amorphous 2:1:1 indium-gallium-zinc oxide, O atom (bonded to 2 In, 1 Ga and 1 Zn; 2.63 Å from the defect) at an O vacancy (charge 0; the missing O was bonded to 2 In and 2 Zn; nearest metals Zn at 1.6 Å, Zn at 1.9 Å, In at 2.1 Å, In at 2.5 Å and Ga at 3.4 Å)
functional: LAK on r²SCAN geometries
remark: such values missed their lab check; a learned potential made the glass
quadrupole coupling C_Q of ¹⁷O: -1.63 MHz

SiMe2(NMe2)2 adsorbed on bare θ-TaN(0001), ending in Ta, coverage 1.12 per nm², intact
functional: vdW-DF2
remark: the same calculation in r2SCAN+rVV10 missed its lab check; the surface is metastable, as it has a lower form; at best metastable, as a reacted form is lower in r2SCAN+rVV10
adsorption energy (negative if bound): -0.72 eV

zinc blende Ga0.75Sc0.25N with Gd on 12.5% of the cation sites, stress-free, one quasi-random Ga30Sc12Gd6N48 cell
functional: r²SCAN+rVV10
effective coordination number of Ga: 4.0
mean bond length of Ga: 1.971 Å
effective coordination number of Sc: 4.0
mean bond length of Sc: 2.080 Å
effective coordination number of Gd: 4.0
mean bond length of Gd: 2.245 Å

W (Im-3m), under a constant hydrostatic pressure of 8 GPa, in shear on (112) along [-1-11], other stresses relaxed, stress and strain counted from the hydrostatic state
functional: r2SCAN
volume change (at 1.4% shear strain): 0.0 %
volume change (at 3.5% shear strain): 0.0 %
volume change (at 7% shear strain): 0.2 %
volume change (at 10.5% shear strain): 0.4 %
volume change (at 14% shear strain): 0.7 %
volume change (at 17.5% shear strain): 1.0 %